O elimination from cyclo[C(CH2CH3)(O)CHCHCHCH]* to give (EtCp)* + O* on Ru(0001) was studied in r2SCAN+rVV10//rev-vdW-DF2 (remark: not checked against measurements), where its reaction energy for separately adsorbed reactants and products equals -1.65 eV.
the gas-phase reaction Hf(NHEt)(NMe2)3 → HfH(NMe2)3 + HN=CHMe was studied in CCSD(T)//PBE0-D3(BJ) (remark: not checked against measurements; the saddle lies below the separated products), where its ΔH‡_298K for a single step equals 158.8 kJ mol⁻¹.
Within ωB97M-V//r2SCAN+rVV10, SiF4 adsorbed on α-quartz SiO2(0001) with 9.7 geminal silanols per nm² (coverage 0.70 per nm², intact) (remark: the same calculation in r2SCAN+rVV10 missed its lab check) is found to have an adsorption energy, negative when adsorption is favourable of -0.31 eV.
Within ωB97M-V/SMD//B3LYP-D4 with 12 explicit outer waters, the complex formation equilibrium C3H4N2 + [Ni(C3H4N2)(H2O)5]²⁺ ⇌ [Ni(C3H4N2)2(H2O)4]²⁺ + H2O in aqueous medium (ligand, in any protonation state: imidazole) (remark: this method missed its lab check; the method's mean absolute error on like measurements is 1.8 log units) is found to have a log10 K_assoc at T = 25 °C of 4.5 and a standard Gibbs free energy of reaction at 25 °C of -26.0 kJ mol⁻¹.
F on O's site next to a vacancy of O in monoclinic ZrO2 (P21/c) (charge 0, spin 1/2, on the O site with 4 Zr at a mean 2.21 Å and the O site with 3 Zr at a mean 2.09 Å, about C1 symmetry, nucleus: Zr with 5 O at 2.11 to 2.23 Å and 1 F at 2.23 Å, with the most spin) was studied in DD-PBE0 on HSE06 geometries (remark: not checked against measurements), where its ⁹¹Zr nuclear quadrupole coupling constant (NQCC) equals -42.0 MHz.
Within HSE06 ΔSCF on r2SCAN+rVV10 geometries, a C atom (in C6H18N3Ti; bonded to 3 H and N; one of 6 alike) of the adsorbed product of the step N-H* + Ti(NMe2)4 → N-Ti(NMe2)3* + HNMe2 on β-Si3N4(0001) with 6.0 NH2 and 6.0 NH per nm² (coverage 0.67 per nm²) (remark: not checked against measurements; the product may have lower forms) is found to have a C 1s core-level shift (CLS) referenced to C bonded to 3 H and N in a free Ti(NMe2)4 molecule of -0.95 eV.
Within r2SCAN+rVV10, one N2 molecule in amorphous-phase HfO2 (transition state with closest guest–host pair N···O at 1.74 Å, in one cell's bottleneck centred 1.68 Å from the nearest atom of the glass without the guest) (remark: a learned potential made the glass; for the intact gas, which may also react with the glass; the gas reacts beyond the saddle; the gas is partly an ion, which semilocal DFT favours; a lower path may be missing) is found to have a largest harmonic wavenumber of the guest species with the host immobilized of 1740 cm-1, a 2nd highest harmonic frequency of the guest (host atoms fixed) of 700 cm-1, a 3rd highest harmonic vibrational wavenumber of the guest in the rigid glass of 540 cm-1, a 4th highest harmonic normal-mode frequency of the gas species with the glass network fixed of 450 cm-1 and a 5th highest harmonic normal-mode frequency of the gas species with the glass network fixed of 300 cm-1.
Within r2SCAN + Landauer transport, the asymmetric 44.4° grain boundary (1 -11 5)/(-1 -1 1) (Σ21) in bcc Mo (remark: this method missed its lab check; a form of nearly equal energy has another resistance) is found to have an areal resistance of 0.820 fΩ m², an electron reflection coefficient R (mean), (1 -11 5) side incidence of 50.0 %, an electron reflection coefficient R (mean), (-1 -1 1) side incidence of 49.7 % and a G/A (Landauer) of 0.6081 ×10¹⁵ S/m².
Within optB88-vdW//rev-vdW-DF2, SiCl3OH(ads) → SiCl2OH(ads) + Cl(ads) on Si-terminated Mo3Si(110) (remark: the same calculation in rev-vdW-DF2 missed its lab check; DFT didn't follow the whole path) is found to have a forward activation barrier from the adsorbed reactant of 0.28 eV and a transition-state energy referenced to the vapour-phase reactant of -0.40 eV.
Within HSE06 (relaxed in HSE06), F on O's site in amorphous In-Ga-Zn oxide (In:Ga:Zn = 2:1:1) (at an O site originally bonded to Ga at 1.86 Å, Ga at 1.88 Å, Zn at 2.10 Å, In at 2.14 Å, Fermi level at the conduction band minimum, against ½F2 and ½O2) (remark: a learned potential made the glass; not checked against measurements; one site in one model) is found to have a formation energy in charge state +1 of -0.04 eV.
The reaction Si2H6 → SiH2(SiH3)* + H* (opening one of the surface's Si-Ge bonds) on H-terminated Si0.5Ge0.5(100)-(2×1) (one H per dimer atom) (in-plane cell area 1.22 nm²) was studied in HSE06-D3(BJ)//r2SCAN+rVV10 (remark: r2SCAN+rVV10 missed its lab check on barriers; one random arrangement of the alloy), where its activation barrier relative to the adsorbed state equals 2.08 eV and its TS energy relative to separated reactants equals 1.53 eV.
Within PBEsol + non-self-consistent spin-orbit coupling on rescaled r2SCAN geometries, a freestanding (110) thin film (t = 0.68 nm) of Ir (Fm-3m, cubic) (slab of 5 atomic layers, ordered O adlayer (9.5 atoms/nm²) on the top surface, 300 K, transport along [1-10]) (remark: not checked against measurements) is found to have a width-normalized ballistic conductance at ΔEF = -0.2 eV of 8.74 G₀/nm, a width-normalized ballistic conductance at ΔEF = -0.1 eV of 8.87 G₀/nm, a width-normalized ballistic conductance at ΔEF = +0.1 eV of 11.4 G₀/nm and a width-normalized ballistic conductance at ΔEF = +0.2 eV of 11.7 G₀/nm.
Within harmonic transition-state theory on rev-vdW-DF2, the reaction Ti(N(CH3)2)(NH3)(Cp)* → Ti(N(CH3)2)(NH2)(Cp)* + H* on N/Ti-terminated TiN(100) (remark: this method missed its lab check on barriers) is found to have a log10(k1/s⁻¹), forward step, T = 200 °C of 10.3, a log10(k1/s⁻¹), forward step, T = 300 °C of 10.6, a log10(k1/s⁻¹), forward step, T = 400 °C of 10.8 and a base-10 logarithm of the per-site reverse rate constant in s⁻¹ at 300 °C and unit coverages of 3.0.
The (C(N) + V(N)) complex in AlN (charge +3, spin 1/2, about Cs symmetry, nucleus: Al with 3 N at 1.87 to 1.88 Å and 1 C at 2.08 Å, 2.08 Å from the atom with the most spin, mean of 2 alike) was studied in HSE06 (remark: the isotropic part lacks core polarization), where its ²⁷Al principal hyperfine constant Aii (smallest in magnitude) equals 3.82 MHz, its ²⁷Al principal hyperfine constant Aii (middle in magnitude) equals 4.71 MHz and its largest-magnitude principal component of A(²⁷Al) equals 40.1 MHz.
Zr_Al in Al3Sc(111) (Al/Sc-terminated, site depth 4.9 Å) was studied in r2SCAN+rVV10 on rescaled rev-vdW-DF2 geometries (remark: the same calculation in rev-vdW-DF2 missed its lab check on pure metals), where its energy to replace one aluminum atom with zirconium using the elemental solids as reservoirs equals 1.20 eV.
the electron-induced heterolytic cleavage FeCl2(CO)4 → FeCl(CO)4⁺ + Cl⁻ in the gas phase was studied in ωB97M-V//ωB97X-D3(BJ) (remark: not checked against measurements; a ground state's spin is unsure), where its thermochemical threshold at 0 K equals 7.09 eV.
Within r2SCAN+rVV10, the etch reaction ZrO2(s) + 4 Hacac(g) → Zr(acac)4(g) + 2 H2O(g) of bulk ZrO2 (P21/c) is found to have a total reaction energy per atom removed of -0.08 eV.
the gas-phase reaction SnMe3(OSiMe3) → SnMe3 + OSiMe3 was studied in r2SCAN-D4//PBE0-D3(BJ) (remark: not checked against measurements), where its ΔH_diss(298 K) of the bond equals 398.4 kJ mol⁻¹.
interstitial Cl in amorphous In-Ga-Zn oxide (In:Ga:Zn = 5:1:6) (at a site where it rests at charge -1 as a chloride ion, with Cl bonded to Zn at 2.31 Å, Zn at 2.37 Å, In at 2.98 Å, Fermi level at the conduction band minimum, against ½Cl2) was studied in r²SCAN (remark: a learned potential made the glass; not checked against measurements; one site in one model), where its formation energy in charge state -1 equals -0.80 eV.
Within r2SCAN+rVV10, one Fe atom on free-standing pristine monolayer 1H-WSe2 (where it lands) is found to have a Bader charge on the Fe atom of 0.52 e, a Hirshfeld spin moment of Fe of 2.35 Bohr magnetons, a spin moment of the whole cell (N↑ − N↓) of 2 Bohr magnetons, a shortest Fe-Se distance of 2.25 angstrom and a shortest Fe-W distance of 2.59 angstrom.
CH2CHCCH(ads) on IrAl(110) with Al/Ir termination was studied in detailed balance with unit sticking on r2SCAN+rVV10//rev-vdW-DF2 (remark: the same calculation in rev-vdW-DF2 missed its lab check on binding energies), where its desorption rate constant at 200 °C, log10(k/s⁻¹) equals -15.6, its desorption rate constant at 300 °C, log10(k/s⁻¹) equals -9.5 and its desorption rate constant at 400 °C, log10(k/s⁻¹) equals -5.2.
gaseous BH2(NHtBu) (name: (tert-butylamino)borane) was studied in CCSD(T)//ωB97X-D3(BJ), where its VIE equals 9.98 eV.
the NH3–TiSi2(131) adsorption system (Strukturbericht C54 substrate, Si/Ti termination, Miller indices in the a < b < c setting) was studied in rev-vdW-DF2 (remark: this method missed its lab check), where its surface binding energy of the adsorbate, Eb (negative if bound) equals -1.45 eV.
O-atom loss on electron ionization of gaseous IrOI2 (products: IrI2⁺ + O + 2 e⁻) was studied in CCSD(T)//ωB97X-D3(BJ) (remark: not checked against measurements; some of this molecule's thresholds have a large triples correction; a ground state's spin is unsure), where its thermochemical threshold at 0 K equals 13.39 eV.
Within r2SCAN+rVV10, a C atom (in C6H15NSi; bonded to H, N and 2 C; one of 2 alike) of reacted SiH3(NiPr2) (split into C6H16NSi (on W) and H (on W)) on bare W(110) (coverage 0.88 per nm²) (remark: other products may be lower) is found to have a bond distance R(C–H) of 1.09 angstrom, a bond distance R(C–N) of 1.51 angstrom, a d_min(C–C) of 1.53 angstrom, a longest C–C bond of 1.54 angstrom and a height h above the top non-H atom of the adsorbate-free slab of 3.0 angstrom.
Within HISS, O on N's site in BN (F-43m) (net spin 0 μB at charge +1 and 1 μB at charge 0) (remark: one charge is never the lowest (negative U); from an extrapolated curve; such values missed their lab check) is found to have an E(q = 0, Req of q = +1) − E(q = 0, Req of q = 0) of 1.13 eV and a SHR in charge state 0, from the geometry of charge state +1 of 15.
Within DD-RSH-CAM, the Mg(Si) defect in 3C-SiC is found to have a (+/0) charge transition level above the VBM of 0.59 eV, a (+/0) charge transition level below the CBM of 1.85 eV, a (0/−) charge transition level above the VBM of 1.08 eV, a (0/−) charge transition level below the CBM of 1.36 eV, a (−/2−) charge transition level above the VBM of 1.42 eV and a (−/2−) charge transition level below the CBM of 1.02 eV.
atomic F adsorbed on amorphous Si2N2O with 1.7 NH2, 3.4 OH and 3.4 NH per nm² (0.85/nm² coverage) was studied in r2SCAN+rVV10 (remark: one small patch, and a learned potential made the glass; the surface is metastable, as it has a lower form; a bond of the surface opens), where its shortest bond from adsorbate F to surface Si equals 1.60 angstrom.
Within r²SCAN, a Zn atom (bonded to 4 O; 3.36 Å from the defect) at interstitial H (charge +1; as a hydroxyl; nearest metals Zn at 2.5 Å, Zn at 2.7 Å, Zn at 2.8 Å, Ga at 2.8 Å and Ga at 3.1 Å) in amorphous Ga-Zn oxide (Ga:Zn = 1:2) (remark: such values missed their lab check; a learned potential made the glass; includes a lasting rearrangement of the glass) is found to have a ⁶⁷Zn quadrupolar coupling constant C_Q of -21.2 MHz and a η (EFG) of 0.73.
Within LDA, the perovskite polymorph of LaLuO3 (epitaxial (001) film, -3% in-plane biaxial strain, P21/m symmetry, axes apc ≤ bpc) (remark: the same calculation in r2SCAN+rVV10 missed its lab check; r2SCAN+rVV10 missed a lab check of how strain shifts anatase's soft mode) is found to have a frequency of the soft mode polarized along a of 141 cm-1, an ω_soft (E ∥ b) of 65 cm-1, a soft-mode frequency along the c axis of 72 cm-1, a Δε_soft/ε_ion along a of 0.16, a soft-mode fraction of the ionic dielectric tensor component ε_ion,bb of 0.41 and a proportion of the ionic dielectric response along c arising from the soft phonon of 0.25.
Within PBE0-D3(BJ)//ωB97X-D3(BJ), the gas-phase reaction Co(CH2CHCH2)(CO)3 + CH3OH → Co(CH3O)(CO)3 + CH3CHCH2 (remark: the same calculation in ωB97M-V missed its lab check on activation energies) is found to have an enthalpy barrier at 298 K with respect to the free reactants on the triplet potential energy surface of 99.7 kJ mol⁻¹.
The reaction C2H5* → H* + C2H4(g) (β-hydride elimination; the group's β H atom goes to a surface Ge atom that is two bonds from its site) at the two atoms of one dimer (Ge-C2H5 and Ge-H) on otherwise clean Ge(001)-2×1 (2.56 nm² cell) was studied in RPBE//r2SCAN+rVV10 (remark: not checked against measurements), where its ΔE_rxn (separated products) equals 1.35 eV, its ΔEr to the adsorbed product state, prior to desorption equals 1.31 eV and its energy of desorption of the gaseous product equals 0.04 eV.